Simulation summary

DFT (r2SCAN) predicts that NaNdSiS4 (P21/m, No. 11) (remark: 4f levels left out) has a theoretical smallest direct gap of 2.92 eV.

DFT (r2SCAN) predicts that La2Pt4Ga3Sn (P-4m2) has a hyperbolic spectral bandwidth Δ(ħω) of 0.00 eV and an average imaginary part of the interband relative permittivity (800–2500 nm) of 42.

r²SCAN+rVV10 predicts that TiMo2Te6 (C2/m, No. 12) has a reflectivity (450 nm) of 43 %, a reflectivity (550 nm) of 40 %, a reflectivity (633 nm) of 38 % and a reflectivity (650 nm) of 37 %.

hybrid DFT (HSE06) gives K2IrTa3O12 (R-3m, No. 166) a theoretical bandgap E_g for a single spin orientation of 1.97 eV.